Calculated properties

Compound	Symmetry	System	Method	Remark	Result
wurtzite AlN	P6_3mc	S–C complex (SN–CN), charge 0, atom: S with 4 Al at 2.20 to 2.23 Å, part of the defect	r2SCAN meta-GGA	-	ground-state q_Bader(S) -1.69 e
(0001)-oriented hexagonal La2O3 with a hydroxylated surface carrying 10.0 OH sites per nm²	-	S atom (in SH; bonded to H, and to La of the surface; accepting 5 H bonds from O) of reacted H2S (split into SH (on La) and H (on O)), 0.83 nm⁻² coverage	r2SCAN on r2SCAN+rVV10 geometries	one of several forms of this termination; the surface is metastable, as it has a lower form; other products may be lower	ground-state partial charge on S from Bader analysis -0.59 e
zinc-blende ZnS	F-43m	Al on Zn's site next to Na on Zn's site, charge 0	r2SCAN meta-GGA	-	Bader partial charge q on one sulfur atom lying 1.4 Å from the defect center -1.26 e; S Bader charge (mean of 2 atoms, 3.0 Å from defect centre) -1.17 e; S Bader charge (mean of 2 atoms, 3.2 Å from defect centre) -1.02 e; Bader partial charge q on one sulfur atom lying 4.0 Å from the defect center -1.17 e; Bader partial charge q on one sulfur atom lying 4.3 Å from the defect center -1.02 e; Zn Bader charge (mean of 2 atoms, 5.0 Å from defect centre) 0.94 e
an extra S atom in amorphous Ta36Si14N50	-	in one cell, at the most stable site, with nearby atoms Ta 2.43, Ta 2.48, Ta 2.50, Ta 2.64 Å away	r2SCAN meta-GGA	a most stable site has a host atom moved to another place, and a lower one may have been missed; a learned potential made the glass	QTAIM charge on S -1.06 e; approximate partial molar volume of sulfur (per atom) 15.2 Å³; largest single-atom displacement in the host matrix (species: N) 2.70 Å
bare cubic TaN(100), distorted	-	S atom (bonded to H and C, and to Ta of the surface) of intact adsorbed BuSH, coverage 0.65 per nm²	r2SCAN on r2SCAN+rVV10 geometries	the thin slab distorts; the surface is metastable, as it has a lower form	ground-state partial charge on S from Bader analysis -0.02 e; Bader charge of S with the core hole (hole charge included) -0.19 e; number of electrons gained by the adsorbate on core-hole formation from Bader analysis, which overestimates the charge transfer 0.84
2H-WS2	P63/mmc	C on S's site next to Mo on W's site, 2H polytype, at the measured lattice, charge 0	r2SCAN meta-GGA	-	S Bader charge (mean of 2 atoms, 3.9 Å from defect centre) -0.70 e; W Bader charge (mean of 2 atoms, 4.0 Å from defect centre) 1.39 e; S Bader charge (mean of 2 atoms, 4.1 Å from defect centre) -0.69 e
tetragonal WSi2	I4/mmm	S_{i} diffusion, highest saddle point for diffusion in the (001) plane, S coordinated by 2 Si and 3 W	r2SCAN meta-GGA	-	net Bader charge of sulfur -1.60 e; sulfur atomic volume V from Bader partitioning 14.8 Å³
diamond-cubic Ge	Fd-3m	Sb–S complex (SbGe–SGe), at the measured lattice, charge +1, atom: S with 3 Ge at 2.39 Å, part of the defect	r2SCAN meta-GGA	-	ground-state q_Bader(S) -0.80 e
2H-MoS2	P63/mmc	Re on Mo's site next to interstitial H, 2H polytype, at the measured lattice, charge 0	r2SCAN meta-GGA	-	S Bader charge (mean of 2 atoms, 4.1 Å from defect centre) -0.56 e; Bader partial charge q on one molybdenum atom lying 4.7 Å from the defect center 1.25 e; Bader partial charge q on one sulfur atom lying 5.2 Å from the defect center -0.63 e
cubic Pt	Fm-3m	S interstitial (S_{i}), another low-energy configuration, S with 6 neighboring Pt, 1.97 Å from the closest Pt site of the perfect crystal	r2SCAN meta-GGA	run without spin, though r2SCAN would give the crystal moments	net Bader charge of sulfur 0.07 e; sulfur atomic volume V from Bader partitioning 9.5 Å³